{"formula": "Zn4Mg3Se7", "sg": "R3m", "xc": "DFT-r2SCAN", "remark": "without LO-TO splitting", "highest Γ-point phonon frequency [cm^-1]": 340}
{"formula": "Pb4CGe3", "sg": "P3m1", "xc": "PET-OMAD-S (machine-learned potential)", "remark": "without LO-TO splitting", "highest Γ-point phonon frequency [cm^-1]": 426}
{"formula": "SrGe4O9", "sg": "C2", "case": "with the lattice vectors of CaGe4O9", "xc": "DFT-PBEsol", "remark": "without LO-TO splitting", "highest Γ-point phonon frequency [cm^-1]": 890}
{"formula": "PtPd2MnO6", "sg": "Cmmm", "xc": "MACE-MPA-0 (machine-learned potential)", "remark": "without LO-TO splitting", "highest Γ-point phonon frequency [cm^-1]": 616}
{"formula": "Y3LuB4", "sg": "Cm", "case": "+1.6% biaxial strain in the (001) plane", "xc": "DFT-r2SCAN", "remark": "without LO-TO splitting", "highest Γ-point phonon frequency [cm^-1]": 881}
{"formula": "AlCo2Ta", "sg": "Fm-3m", "case": "biaxial ε_∥ = -1.5%, (001) plane", "xc": "DFT-PBEsol", "remark": "without LO-TO splitting", "highest Γ-point phonon frequency [cm^-1]": 337}
{"formula": "HgO", "sg": "R3m", "case": "with the lattice vectors of CdO", "xc": "DFT-r2SCAN", "remark": "without LO-TO splitting", "highest Γ-point phonon frequency [cm^-1]": 396}
{"formula": "ordered Si0.5Ge0.5Cl2", "sg": "Pmn2_1", "case": "biaxial ε_∥ = +2%, (100) plane", "xc": "DFT (LDA)", "remark": "without LO-TO splitting", "highest Γ-point phonon frequency [cm^-1]": 606}